r2SCAN gives Au3TaSe2S2 [Cmm2] an electron band mass of 0.21 m_e.
r2SCAN gives SrCuBiS3 [P2_1/m] (remark: doubtful) an electron band mass of 0.51 m_e.
PBEsol predicts that Cu2MoWO7 [P-1] (remark: doubtful) has an electron band mass of 2.32 m_e.
PBEsol gives FrCs2NbO4 [I-42m] an electron band mass of 0.44 m_e.